When A15 IrV3 (+2.4% biaxial strain in the (110) plane) is calculated with MACE-MPA-0 (machine-learned potential), the energy relative to the unstrained cell is 16.64 meV/atom and the mean in-plane stress, positive in tension is 7.910 GPa. We ran PET-OMat-S (machine-learned potential) on Ru12Mo (Im-3, No. 204) (+1.5% biaxial strain in the (001) plane, other dimensions held) and found that its energy relative to the unstrained cell is 12.34 meV/atom and its mean in-plane stress, positive in tension is 8.715 GPa.